DFT results

r2SCAN run on hexagonal ZrO (space group P-62m), at 10 GPa finished: a = 5.203 Å, lattice parameter c = 3.157 Å, theoretical density = 7.216 g/cm³, average nearest-neighbor distance = 2.160 Å, shortest Zr nearest-neighbour distance = 2.125 Å, longest center-to-vertex distance in the Zr coordination polyhedron = 2.230 Å
r2SCAN+D3(BJ) run on C16H8Se3 (space group P212121), on the lattice of C16H8S3 finished: average nearest-neighbor distance = 1.258 Å, average Se-site bond length (2 nearest neighbors) = 1.863 Å